Within r²SCAN, P-4m2 InAlP₂ with 6.8×10²⁰ Ge atoms/cm³ occupying 6.25% of the In positions (ordered alloy phase, neutral dopant superlattice, r2SCAN cell parameters of the undoped host, -42m symmetry at the dopant) (remark: not checked against measurements) is found to have a ⟨dNN⟩ around Ge of 2.459 angstrom, a shift of Ge away from its nominal lattice site of 0.00 angstrom, a supercell magnetic moment per dopant atom of 0.93 Bohr magnetons and an average distance from the original host atom to its nearest neighbors before substitution of 2.538 angstrom.
P-4m2 InAlP₂ with 3.4×10²⁰ Ge atoms/cm³ occupying 3.12% of the In positions (ordered alloy phase, neutral dopant superlattice, r2SCAN cell parameters of the undoped host, -42m symmetry at the dopant) was studied in r²SCAN (remark: not checked against measurements), where its ⟨dNN⟩ around Ge equals 2.456 angstrom, its shift of Ge away from its nominal lattice site equals 0.00 angstrom, its supercell magnetic moment per dopant atom equals 0.72 Bohr magnetons and its average distance from the original host atom to its nearest neighbors before substitution equals 2.538 angstrom.